Calculations on a Ga atom (bonded to 4 O; 3.48 Å from the defect) at an O vacancy (charge 0; the missing O was bonded to 2 Ga and 1 Zn; nearest metals Ga at 1.5 Å, Ga at 1.7 Å, Zn at 2.5 Å, Ga at 3.5 Å and Ga at 3.8 Å) in amorphous Ga-Zn oxide (Ga:Zn = 1:1) with LAK on r²SCAN geometries (remark: such values missed their lab check; a learned potential made the glass) yield a C_Q(⁷¹Ga) of 11.5 MHz.